DFT results

| Compound | Space group | Case | Functional | Remark | Transverse Lorentz-force magnetoresistance Δρ/ρ (mean over three axes, B × MFP = 100 T nm) [%] | Transverse Lorentz-force magnetoresistance Δρ/ρ (mean over three axes, B × MFP = 1000 T nm) [%] | Relative resistivity change from orbital motion in a longitudinal magnetic field, averaged over three axes at Bℓ = 100 T nm [%] | Relative resistivity change from orbital motion in a longitudinal magnetic field, averaged over three axes at Bℓ = 1000 T nm [%] |
|---|---|---|---|---|---|---|---|---|
| Mg3Pt | P63cm | r2SCAN structure | PBEsol + Boltzmann transport with a constant mean free path | not checked against measurements | 10 | 150 | 4.5 | 46 |
| Cd2La3As6 | C2/m | r2SCAN structure, axes b < c < a | r²SCAN+SOC + Boltzmann transport with a constant mean free path | not checked against measurements | 4.6 | 130 | 4.2 | 84 |